First-principles data

When an isolated pair of neutral Al and Sc atoms (lowest electronic state found, relative to the separate atoms) is calculated with scalar-relativistic LDA (remark: not checked against measurements), the interaction energy (1 Å apart) is 72.16 eV, the interaction energy (1.1 Å apart) is 46.83 eV, the interaction energy (1.2 Å apart) is 29.75 eV, the interaction energy (1.3 Å apart) is 19.00 eV, the interaction energy (1.4 Å apart) is 12.22 eV and the interaction energy (1.5 Å apart) is 7.888 eV.
When a surface Rh atom (bonded to 9 Rh, and to O of the adsorbate; 0.1 Å above the adsorbate-free surface's top heavy atom; one of 2 alike) beside intact adsorbed MoO2Cl2 on pristine Rh(111) (adsorbate coverage of 1.01 per nm²) is calculated with RPBE ΔSCF on r2SCAN+rVV10 geometries (remark: its lab check passed, but had no case like this; at best metastable, as a reacted form is lower), the core-level Rh 3d5/2 binding energy (from the Fermi level, calibrated to one measured line) is 307.09 eV and the core-level Rh 3d5/2 binding-energy shift (relative to the substrate's own line) is -0.13 eV.
When an O atom (bonded to 2 In and 2 Zn at 1.96 to 2.24 Å) in amorphous In-Zn-O with In:Zn = 1:2 (undefected host, quenched structure no. 1) is calculated with HSE06 on r2SCAN geometries (remark: such values missed their lab check; a learned potential made the glass), the quadrupole coupling C_Q of ¹⁷O is 3.47 MHz.
When the B–C complex (B_Si–C_i) in 4H-SiC (4H polytype, charge +1, Cs symmetry, local vibrational mode: the 2nd highest of 5) is calculated with DFT-r2SCAN, the harmonic wavenumber is 1117 cm-1 and the harmonic wavenumber (¹³C in place of ¹²C at the defect's C) is 1094 cm-1.
When one H2S molecule on free-standing pristine hexagonal bilayer SiO2 (in its well within the opening) is calculated with r2SCAN+rVV10, the longest S-H bond length in the molecule is 1.341 Å, the widening of the opening (mean in-plane move of the nearest atoms away from the guest) is 0.05 Å, the largest displacement of an atom of the sheet is 0.14 Å and the net spin moment is 0.00 μB.
We ran r2SCAN+rVV10 on rescaled rev-vdW-DF2 geometries on P in place of one Nb atom in the top plane of the Nb(110) surface (remark: the same calculation in rev-vdW-DF2 missed its lab check on pure metals) and found that its substitution energy (P taken from gaseous PH3 minus 3/2 H2, Nb returned to solid Nb) is -2.25 eV and its segregation energy (from the like site 4.6 Å deep, negative if this site is favored) is -0.71 eV.
When polar orthorhombic ZrO2 (space group 29) with a cation-site Ge fraction of 6.25% ((001) film, +1% biaxial strain, Zr30Ge2O64 SQS cell, single domain, axis 1 = long axis, axis 3 ∥ P (fluorite reference)) is calculated with DFT-PBEsol (remark: not checked against measurements), the piezoelectric constant d33,f of a clamped film (along its normal) is -5.71 pm/V.
We ran DFT-r2SCAN on the Σ9 (221)[1-10] symmetric tilt grain boundary in diamond-cubic Si and found that its radius of the largest interstitial hole, to the nearest nucleus is 2.63 Å.